First-principles data

We ran BEEF-vdW on HRhS2 [Pmn21] (+2% biaxial strain in the (010) plane, other dimensions held) and found that its calculated E_g^dir is 0.485 eV. When LaRhGa₆ [P4/mmm] is calculated with r²SCAN, the density of states within about 0.2 eV of the Fermi energy is 0.311 states/eV per atom. As measured, unstrained MgAl2O4 (spinel, Fd-3m) has a thermal conductivity of 15.1 W/(m K) (ceramic). We ran r²SCAN on MgAl2O4 spinel [Fd-3m] (-3% biaxial strain in the (110) plane) and found that its frequency of the lowest Γ-point optical mode (negative values denote imaginary frequencies) is 259.6 cm-1, its lattice thermal conductivity at 300 K, averaged over x, y and z is 45.29 W/m-K and its Tr(κ_L)/3 at 300 K with zero isotopic mass variance is 45.92 W/m-K. When HfV₂In₄ [I4/mmm] is calculated with HSE03+SOC, the calculated electronic band gap is 0.00 eV.